A (10-10)-oriented surface of Hf3RhPd2Al3 intermetallic (space group P-62m) (film thickness 6.2 Å) was studied in HSEsol (remark: doubtful: it includes the strain energy of another functional's geometry), where its surface energy equals 2.29 J/m².

the (100) ordered InP0.4As0.6 surface (space group C2) (film thickness 19.0 Å) was studied in HSE06, where its surface energy equals 0.88 J/m².

A (110)-oriented surface of CoPt4Ni intermetallic (space group P4/mmm) (film thickness 7.7 Å) was studied in PET-OMat-S (machine-learned potential), where its surface energy equals 2.13 J/m².

A (010)-oriented surface of TaNb2Mo3 intermetallic (space group Amm2) (film thickness 4.8 Å) was studied in r2SCAN, where its surface energy equals 3.10 J/m².

the (11-20) CuGePSe surface (space group R3m) (film thickness 9.6 Å) was studied in LDA (remark: doubtful: it includes the strain energy of another functional's geometry), where its surface energy equals 0.71 J/m².

Within PET-OMat-S (machine-learned potential), a (11-20)-oriented surface of zirconium zinc indium carbide (Zr4ZnInC2) (space group P-6m2) (film thickness 6.6 Å) is found to have a surface energy of 1.67 J/m².

Within r2SCAN+SOC, a (010)-oriented surface of HfIrAl2 intermetallic (space group Cmcm) (film thickness 9.6 Å) (remark: doubtful: it includes the strain energy of another functional's geometry) is found to have a surface energy of 1.99 J/m².

A (100)-oriented surface of TiNi2Cu intermetallic (space group Pmmn) (film thickness 8.3 Å) was studied in r2SCAN+rVV10, where its surface energy equals 2.41 J/m².

Within PBEsol, the (100) Ga2InAs2Sb surface (space group I-4m2) (film thickness 6.3 Å) is found to have a surface energy of 0.61 J/m².

The (0001) surface of WNi3 (space group P63/mmc) (4.2 Å film) was studied in PBEsol, where its surface energy equals 2.41 J/m².

Within r2SCAN, a (101)-oriented surface of barium manganese germanide (BaMn2Ge2) (space group I4/mmm) (film thickness 11.5 Å) (remark: doubtful: it includes the strain energy of another functional's geometry) is found to have a surface energy of 0.91 J/m².

Within PET-MAD-S 1.6 (machine-learned potential), a (110)-oriented surface of Rh2CuAl intermetallic (space group Fm-3m) (film thickness 4.2 Å) is found to have a surface energy of 2.17 J/m².

the (11-20) Nb2SC MAX phase surface (film thickness 4.9 Å) was studied in AM05 (remark: doubtful: it includes the strain energy of another functional's geometry), where its surface energy equals 2.07 J/m².

Within LDA, a (11-20)-oriented surface of strontium palladium copper arsenide (Sr2PdCuAs2) (space group P-6m2) (film thickness 4.2 Å) (remark: doubtful: it includes the strain energy of another functional's geometry) is found to have a surface energy of 1.16 J/m².

Within PBEsol, a (101)-oriented surface of Ti4NbGa3 intermetallic (space group I4/mcm) (film thickness 4.5 Å) is found to have a surface energy of 1.99 J/m².

A (001)-oriented surface of aluminum silicide (Al4Si) (space group I4/m) (film thickness 14.1 Å) was studied in PBEsol, where its surface energy equals 1.01 J/m².